crystal  symmetry  system  method  remark  result
Rh3YB2  P6/mmm  Cl(B), 1 out of 12  hybrid DFT (HSE06)  doubtful: the cell isn't fully relaxed  DOS within ~0.4 eV of EF 0.260 states/eV per atom
AlMn  Pm-3m  Hg(Al), 1 out of 16  HSE12s  -  DOS within ~0.4 eV of EF 0.299 states/eV per atom; DOS spin polarization near EF -47.33 %; total spin magnetic moment of the cell 57.06 μB; maximum site-projected spin moment 3.818 μB
Sn3Si4C3  P1  P(C) (site 3 of 3), 1 out of 9  DFT (r2SCAN)  -  lattice parameter a 3.391 Å; unit-cell parameter b 5.055 Å; c-axis lattice parameter 10.44 Å; average nearest-neighbor distance at the 2-coordinate dopant site 2.304 Å; volume change per atom 4.124 %
Ta2MnSe4  P-1  neutral Ta vacancy, 28-atom cell  MS1  -  DOS within ~0.4 eV of EF 0.374 states/eV per atom; total spin magnetic moment of the cell 0.072 μB; maximum site-projected spin moment 4.146 μB
Mg3N2  Ia-3  Mn(Mg), 1 out of 24  MS-PBEl  doubtful: it includes the strain energy of another functional's geometry  energy of substitution 1.07 eV
(001) PtRu6Ta5 surface  Immm  thickness t = 19.0 Å  DFT-PBEsol  -  surface energy γ 2.94 J m-2
BaSc2As2  I4/mmm  -  DFT-PBEsol  -  mean atomic volume 25.8 A^3/atom
Ir2Nb5Ta  P-4m2  Zr(Nb) (site 2 of 2), 1 out of 20  hybrid DFT (HSE06)  -  energy of substitution 0.06 eV